DFT results

formula  symmetry  functional  result
Ni5Ir3  Cmmm, #65  r2SCAN  nickel 3d density of states at the Fermi energy per eV per nickel atom 1.18; iridium 5d density of states at the Fermi energy per eV per iridium atom 1.32
Th2PON  P3m1, #156  r2SCAN  Bader partial charge averaged over Th sites 2.41 e; Bader partial charge averaged over P sites -1.68 e; Bader partial charge averaged over O sites -1.39 e; Bader partial charge averaged over N sites -1.76 e